compound; space group; theory; remark; result
trigonal ordered CdSe0.5Te0.5; P3m1, no. 156; GLLB-SC; -; calculated band gap 0.84 eV
tetragonal Mg3ZnSe2S2; P4/mmm, no. 123; PW91; doubtful: it includes the strain energy of another functional's geometry; energy of mixing from Mg3ZnS4 and Mg3ZnSe4 in the Pm-3m structure 13.49 meV/atom